First-principles data

crystal; space group; method; remark; energy of mixing ΔE_mix (reference states: BaSb and BaAs, both in space group C2/m) [meV atom⁻¹]
ordered BaSb0.25As0.75; P1; vdW-DF-cx; doubtful: it includes the strain energy of another functional's geometry; 17.34